Computed values

bare W(110), C atom (bonded to H and 2 C, and to W of the surface; one of 2 alike) of intact adsorbed (benzene)(1,3-cyclohexadiene)ruthenium, coverage 0.88 per nm²
functional: RPBE ΔSCF on r2SCAN+rVV10 geometries
remark: its lab check passed, but had no case like this; partly dissociated, with a bond stretched by over 18%
C 1s binding energy (referenced to the Fermi level, calibrated to one measured line): 283.70 eV

dried non-crystalline SiO2 with strained, surface-exposed Si and free OH at an areal density of 1.4 nm⁻², C atom (bonded to 3 H and O; C-O 1.44 Å; one of 2 alike) of intact adsorbed SiPh(OMe)3, θ = 0.69 nm⁻²
functional: PBEsol ΔSCF on r2SCAN+rVV10 geometries
remark: its lab check passed, but had no case like this; one small patch, and a learned potential made the glass; the surface is metastable, as it has a lower form; at best metastable, as a reacted form is lower
C 1s core ionization energy (relative to the vacuum level of the surface with no adsorbate, calibrated using one experimental peak): 292.18 eV

F-terminated m-HfO2(-111) (18.3 F nm⁻²), C atom (bonded to 3 H and C; one of 2 alike) of intact adsorbed acetone, θ = 0.76 nm⁻²
functional: PBEsol ΔSCF on r2SCAN+rVV10 geometries
remark: its lab check passed, but had no case like this; the surface is metastable, as it has a lower form; a bond of the surface opens
C 1s core ionization energy (relative to the vacuum level of the surface with no adsorbate, calibrated using one experimental peak): 291.57 eV

hydroxylated α-Al2O3(0001), with 15.3 bridging OH per nm², C atom (in a molecule with no bond to the surface; bonded to H, 2 C and Hf; one of 8 alike) of intact adsorbed Hf(MeCp)2Me(OMe), coverage 0.73 per nm²
functional: r2SCAN ΔSCF on r2SCAN+rVV10 geometries
remark: its lab check passed, but had no case like this
C 1s core ionization energy (relative to the vacuum level of the surface with no adsorbate, calibrated using one experimental peak): 289.03 eV

surface-hydroxylated m-ZrO2(-111) (4.5 OH_br/nm²), C atom (bonded to 2 H, C and Al, and to Zr of the surface) of intact adsorbed AlEt3, θ = 0.75 nm⁻²
functional: HSE06 ΔSCF on r2SCAN+rVV10 geometries
remark: its lab check passed, but had no case like this; a bond of the surface opens
C 1s core ionization energy (relative to the vacuum level of the surface with no adsorbate, calibrated using one experimental peak): 288.19 eV

β-Si3N4(0001) with 6.0 NH2 and 6.0 NH per nm², C atom (in a molecule with no bond to the surface; bonded to N and 2 C; C-N 1.37 Å, C-C 1.40 to 1.41 Å) of intact adsorbed benzotriazole, coverage 0.67 per nm²
functional: HSE06 ΔSCF on r2SCAN+rVV10 geometries
remark: its lab check passed, but had no case like this
C 1s core ionization energy (relative to the vacuum level of the surface with no adsorbate, calibrated using one experimental peak): 289.68 eV

pristine GaN(10-10), C atom (bonded to 3 H and Si; one of 3 alike) of intact adsorbed SiMe3Cl, θ = 1.01 nm⁻²
functional: r2SCAN ΔSCF on r2SCAN+rVV10 geometries
remark: its lab check passed, but had no case like this; at best metastable, as a reacted form is lower
C 1s core ionization energy (relative to the vacuum level of the surface with no adsorbate, calibrated using one experimental peak): 289.66 eV

Mo(110)-(2×1) with 0.5 ML of O in threefold hollow sites, C atom (in C4H10N; bonded to 2 H, N and C; one of 2 alike) of reacted Hf(NEt2)4 (split into C12H30HfN3 (on O) and C4H10N (on Mo)), θ = 0.55 nm⁻²
functional: r2SCAN ΔSCF on r2SCAN+rVV10 geometries
remark: its lab check passed, but had no case like this; other products may be lower
C 1s binding energy (referenced to the Fermi level, calibrated to one measured line): 285.14 eV

hydroxylated anatase TiO2(001), with 4.7 terminal OH per nm², C atom (in C7H20NSi, which has no bond to the surface; bonded to 3 H and Si; C-Si 1.85 Å; one of 2 alike) of reacted SiMe3(NEt2) (turned into C7H20NSi (with H from the slab, with no bond to the surface)), coverage 0.78 per nm²
functional: HSE06 ΔSCF on r2SCAN+rVV10 geometries
remark: its lab check passed, but had no case like this; the real surface's full reconstruction is left out; other products may be lower
C 1s core ionization energy (relative to the vacuum level of the surface with no adsorbate, calibrated using one experimental peak): 290.27 eV

amorphous InGaZnO4 with 6.9 OH per nm², C atom (in C7H11NZr; bonded to H, 2 C and Zr; one of 5 alike) of the adsorbed product of the step O-H* + O-Zr(C5H5)(NMe2)2* → (O)2Zr(C5H5)(NMe2)* + HNMe2 (earlier: ZrCp(NMe2)3 binds at O-H and loses NMe2 as HNMe2), coverage 0.86 per nm²
functional: HSE06 ΔSCF on r2SCAN+rVV10 geometries
remark: its lab check passed, but had no case like this; one small patch, and a learned potential made the glass; the surface is metastable, as it has a lower form; the product may have lower forms
C 1s core ionization energy (relative to the vacuum level of the surface with no adsorbate, calibrated using one experimental peak): 290.12 eV

hydroxylated (0001) surface of wurtzite ZnO with 5.6 bridging OH groups per nm², C atom (in C4H10AlO; bonded to 3 H and C; one of 2 alike) of the adsorbed product of the step O-H* + AlMe2(OiPr) → O-AlMe(OiPr)* + CH4, θ = 0.92 nm⁻²
functional: r2SCAN ΔSCF on r2SCAN+rVV10 geometries
remark: its lab check passed, but had no case like this; the slab has an unscreened polarization field; the slab's own field lowers the top's lines by roughly 0.2 eV against the substrate's; the product may have lower forms
C 1s core ionization energy (relative to the vacuum level of the surface with no adsorbate, calibrated using one experimental peak): 288.33 eV

pristine copper (111) substrate, C atom (in C4CoO4; bonded to O and Co, and to Cu of the surface; one of 6 alike) of reacted Co2(CO)8 (split into 2 × C4CoO4 (on Cu)), θ = 1.14 nm⁻²
functional: RPBE ΔSCF on r2SCAN+rVV10 geometries
remark: its lab check passed, but had no case like this; other products may be lower
C 1s binding energy (referenced to the Fermi level, calibrated to one measured line): 285.92 eV